According to RPBE//rev-vdW-DF2, Ni(CH₂CHCH₂)₂ on Al/Ni-terminated NiAl(110) with 10.7 preadsorbed H atoms/nm² (supercell area of 0.94 nm²) (remark: the same calculation in rev-vdW-DF2 missed its lab check on clean surfaces; the layer rearranges into a higher form than its reference, and a lower one may exist) has an adsorption energy (negative values indicate binding) of 0.79 eV and a coverage-induced change in adsorption energy from the clean surface (positive if weaker) of 0.23 eV.

At the GGA-PBEsol level, an isolated Bi atom on H–Si(111) with one H bonded to every outermost Si atom (remark: the same calculation in r2SCAN+rVV10 missed its lab check on metal adatoms; it has partly or wholly broken a bond of the surface) shows a ΔE_ads from the free atom (negative = exothermic) of -1.340 eV.